Computed values

According to r2SCAN, Hg3Zn2Te5 [Cm] (remark: doubtful: the gap is so narrow that the bands may be inverted) has a hole mass (harmonic mean over directions) of 0.064 m_e.
According to r2SCAN+D3(BJ), C14H8O2 [P21/c] (at 0.5 GPa) (remark: doubtful) has a hole mass (harmonic mean over directions) of 4.829 m_e.
At the LDA level, C<sub>10</sub>H<sub>2</sub>I<sub>2</sub>O<sub>2</sub>S<sub>2</sub> [#15] shows a hole mass (harmonic mean over directions) of 1.814 m_e.
At the LDA level, AuCl<sub>3</sub> [#14] (remark: doubtful) shows a hole mass (harmonic mean over directions) of 2.259 m_e.
According to HSE06, SrBaNa<sub>2</sub>B<sub>2</sub>O<sub>6</sub> [#8] (+1% biaxial strain in the (100) plane) (remark: doubtful) has a hole mass (harmonic mean over directions) of 2.552 m_e.
According to PBEsol, K<sub>2</sub>Sb<sub>2</sub>SSe<sub>3</sub> [#1] (at 2 GPa) has a hole mass (harmonic mean over directions) of 0.479 m_e.
According to HSE06+D3(BJ), SnO [Pmn21] (remark: doubtful) has a hole mass (harmonic mean over directions) of 0.663 m_e.
At the PBEsol level, LiBiBaSSe<sub>2</sub> [#63] shows a hole mass (harmonic mean over directions) of 0.332 m_e.